First-principles data

## Sc2S3 in Fddd, Co substituting for Sc (site 2 of 2), 1 in 16
r2SCAN+rVV10 results
energy of substitution: 5.95 eV

## Y3Sc2Al3O12 in Ia-3d, neutral Sc-on-Y antisite, 80-atom cell, from the pure elements
DFT-LDA results
remark: doubtful: it includes the strain energy of another functional's geometry
energy of formation: 1.22 eV

## ScPd4Au5 in P-1, (001) surface, 6.1 Å film
N12 results
density of electronic states g(E) within roughly 0.2 eV on either side of the Fermi level: 0.324 states/eV per atom

## Mg2LaPd2 in I4/mmm, Ce substituting for La, 1 in 5
r2SCAN meta-GGA results
density of electronic states g(E) within roughly 0.4 eV on either side of the Fermi level: 0.960 states/eV per atom

## orthorhombic RbAu2PSe4 in #23, (010)-oriented surface, 12.0 Å thick layer
r2SCAN meta-GGA results
ionization energy: 5.38 eV

## rhombohedral RhPt2Al4 in #166
HSE12s results
density of electronic states g(E) within roughly 0.2 eV on either side of the Fermi level: 0.115 states/eV per atom

## rocksalt GaN, Ca_Ga, 1 of 16 replaced
GGA-PBEsol results
remark: doubtful
net spin magnetization integrated over the cell: 0.404 μ_B
largest local magnetic moment (spin contribution): 0.027 μ_B

## Mn2FeNi in I-4m2, Co substituting for Mn (site 1 of 2), 1 in 16
r2SCAN meta-GGA results
energy of substitution: -0.64 eV

## monoclinic Cd2Zn4S2TeSe3 in #8
PET-MAD-S 1.6 (machine-learned potential) results
transverse sound velocity v_t of the polycrystalline aggregate: 2.159 km s⁻¹
Debye temperature (elastic): 247.7 K

## rhombohedral InGeTe3 in #148, 2D slab, 1L
r2SCAN+D3(BJ) results
electron affinity χ: 4.23 eV

## tetragonal Cs2VCl4Br2 in #139, Rb_Cs, 1 of 8 replaced
r2SCAN meta-GGA results
density of electronic states g(E) within roughly 0.4 eV on either side of the Fermi level: 0.159 states/eV per atom
spin polarization ratio near the Fermi energy: 98.26 %
net spin magnetization integrated over the cell: 4 μ_B
largest local magnetic moment (spin contribution): 1.007 μ_B

## orthorhombic CsRbPb2Bi2 in #44, (010)-oriented surface, 14.0 Å thick layer
GGA-PBEsol results
ionization energy: 3.56 eV

## tetragonal Ba2LiAg3Ge4 in #115
DFT-LDA results
remark: doubtful: it includes the strain energy of another functional's geometry
formation enthalpy: -0.34 eV/atom

## TaNbVC2 in R3m
r2SCAN meta-GGA results
unit cell dimension a: 3.091 Å
unit-cell parameter c: 21.66 Å

## V7Fe6 in R-3m
PBEsol+SOC results
magnetic moment per atom: 0.33 Bohr magnetons per atom

## Bi2Te3-type In2Te3, Ta_In, 1 of 14 replaced
r2SCAN+rVV10+SOC results
density of electronic states g(E) within roughly 0.4 eV on either side of the Fermi level: 0.242 states/eV per atom

## monoclinic MgSc2CSn in #10, Ca_Mg, 1 of 6 replaced
r2SCAN meta-GGA results
unit cell dimension a: 4.459 Å
unit-cell edge length b: 4.551 Å
unit-cell parameter c: 4.550 Å
doped-site bond distance d_avg, averaged over the 2 nearest neighbours: 2.360 Å
ΔV/V (per-atom volumes): 2.140 %

## orthorhombic Ti4In in #71, (010)-oriented surface, 3.9 Å thick layer
HSE06 hybrid DFT results
electron work function: 3.48 eV

## orthorhombic CaInClBr2 in #63
HSE06 hybrid DFT results
unit cell dimension a: 4.284 Å
unit-cell edge length b: 14.56 Å
unit-cell parameter c: 10.35 Å
density ρ: 3.601 g/cm3
mean nearest-neighbour (NN) spacing: 2.894 Å
minimum atomic pair distance r_min: 2.756 Å

## tetragonal IrNi in #141
DFT-LDA results
density of electronic states g(E) within roughly 0.2 eV on either side of the Fermi level: 1.119 states/eV per atom
mean Fermi speed: 3.421 10⁵ m/s

## monoclinic Sr2GaSiN in #11
GGA-PBEsol results
Debye temperature (elastic): 337.1 K

## monoclinic Hf2SnGeO8 in #6, N_O (site 5 of 8), 1 of 16 replaced
GGA-PBEsol results
remark: doubtful
theoretical largest gap near E_F: 1.034 eV

## orthorhombic GaB2As2Sb in #44, (100)-oriented surface, 3.5 Å thick layer
r2SCAN+SOC results
remark: doubtful: it includes the strain energy of another functional's geometry
specific surface energy: 0.58 J m-2

## tetragonal ThOsSi3 in #107, V_Si^{0} (5-fold site), periodic cell with 25 atoms
r2SCAN meta-GGA results
density of electronic states g(E) within roughly 0.4 eV on either side of the Fermi level: 0.310 states/eV per atom